First-principles data

Formula & Symmetry & Theory & Theoretical band gap [eV] & expt. \\
\hline
Cr4Sb2P3 & P-1 & r²SCAN+rVV10 & 0.00 & - \\
ZnSc$_{2}$S$_{4}$ & #74 & G0W0 with spin-orbit coupling & 1.91 & ZnSc2S4 (spinel, Fd-3m): optical gap 2.1 eV (optical absorption) \\
CsV3Se3 & P21/m & r²SCAN+rVV10 & 0.00 & - \\
PtVSbS$_{6}$ & #2 & HSE06+D3 & 1.41 & - \\
Ba$_{2}$Sr$_{2}$BeO$_{5}$ & #2 & r²SCAN+rVV10 & 3.58 & - \\
Hg2ZnF6 & Cmce & r²SCAN & 2.04 & - \\
LiTaWN$_{4}$ & #2 & r²SCAN & 1.44 & - \\
CuNi$_{3}$O$_{4}$ & #139 & HSE & 2.30 & - \\